First-principles data

Task: estimate the mTASK result for chalcopyrite AgInS2 (I-42d) (+2% uniaxial strain along [100]).
Answer: theoretical Eg^dir 1.776 eV
Experiment gives unstrained AgInS2 (chalcopyrite, I-42d) a band gap of 1.87 eV (300 K).

Q: What does HSE give for NaGaSnO4 (I-4) (on the lattice of NaGaGeO4)?
A: The theoretical Eg^dir is 4.140 eV.

Q: What does evGW0@r2SCAN give for InAl3P4 (P-4m2) (at 2 GPa)?
A: The theoretical Eg^dir is 2.399 eV.

Task: estimate the HISS result for KCl2 (C2/m).
Answer: theoretical Eg^dir 5.187 eV

Q: What does HISS give for Ba2KO6At (R-3)?
A: The theoretical Eg^dir is 4.679 eV, the hole effective mass mh* harmonically averaged over directions is 1.978 m_0, the c11 is 98.65 GPa, the c12 is 51.10 GPa, the c13 is 36.38 GPa and the c33 is 104.5 GPa.

Task: estimate the GW (G0W0@r2SCAN) result for GaAl6P4As3 (R3m).
Answer: theoretical Eg^dir 2.873 eV

Task: estimate the DD-RSH-CAM result for Ti2HfSiC4 (P3m1) (+1.6% biaxial strain in the (0001) plane, other dimensions held).
Answer: theoretical Eg^dir 1.534 eV

Q: What does MS-PBEl give for HfKCsF6 (P312)?
A: The theoretical Eg^dir is 7.394 eV.